Simulation summary

At the HSE06 level, tetragonal Lu2Ge2O7 shows a ΔE_f of -2.68 eV/atom. At the r²SCAN level, Al3 B1 Zr5 (P6_3/mcm, No. 193) shows a ΔE_f of -0.52 eV/atom. At the r²SCAN level, Ba2 Ca1 O6 U1 (R-3, No. 148) shows a ΔE_f of -3.39 eV/atom. Experimentally, Ba2 Ca1 O6 U1 (perovskite type) has a formation enthalpy of -3295.8 kJ/mol, or -3.4159 eV/atom (298.15 K, solution calorimetry). According to r²SCAN, Bi3 Mg3 Ni4 (P3m1, No. 156) has a ΔE_f of -0.12 eV/atom. At the r²SCAN level, Ca3 Ni1 O6 Tc1 (R-3c, No. 167) shows a ΔE_f of -2.42 eV/atom. At the PBE level, Na6PdAu2 (Immm) shows a ΔE_f of -0.17 eV/atom. At the r2SCAN+D4 level, As1 F6 Sb1 (Pm, No. 6) shows a ΔE_f of -2.38 eV/atom. At the r²SCAN level, Cu1 Er1 Ge1 (P6_3mc, No. 186) shows a ΔE_f of -0.77 eV/atom. At the r²SCAN level, Li2PbO3 (Immm) shows a ΔE_f of -1.58 eV/atom. At the r2SCAN+rVV10 level, Cs2 O4 W1 (C2, No. 5) shows a ΔE_f of -2.39 eV/atom. At the r²SCAN level, Dy2 O3 (R-3, No. 148) shows a ΔE_f of -3.79 eV/atom. Experiment gives Dy2 O3 (Ia-3) a formation enthalpy of -1863.1 kJ/mol (298 K). According to HSE06, Ba2 Pt1 Sn1 (Cmcm, No. 63) has a ΔE_f of -0.72 eV/atom.